SiGe (space group Imm2, No. 44), neutral germanium-site vacancy (VGe), biaxial ε∥ = -1% on (001) ≡ {100}_tet, 32 atoms/cell; GFN1-xTB (tight binding); calculated gap between filled and empty levels 0.000 eV
Ge3N4 (space group P31c), C substituting for N (site 4 of 4), 1 in 16; r2SCAN+rVV10; calculated gap between filled and empty levels 1.614 eV
Zn2SeS (space group P3m1), Fe substituting for Zn (next to 3 S and 1 Se), 1 in 16; DFT (PBEsol); calculated gap between filled and empty levels 0.000 eV
Pt2STe, neutral sulfur-site vacancy (VS) in a sheet, 36-atom supercell; DFT-LDA; calculated gap between filled and empty levels 0.000 eV
SnGeSi14 (space group P-42m, No. 111), neutral silicon-site vacancy (VSi) (site 3 of 5), 32-atom supercell; DFT-LDA; calculated gap between filled and empty levels 0.000 eV
germanium diselenide, germanium-site indium (InGe) in a sheet, 1 out of 12; DFT-LDA; calculated gap between filled and empty levels 0.000 eV
chromium silicon telluride (space group R-3, No. 148), chromium-site iron (FeCr), 1 out of 6; rev-vdW-DF2; calculated gap between filled and empty levels 0.114 eV
In3PAs2 (space group Imm2); SCAN; calculated gap between filled and empty levels 0.193 eV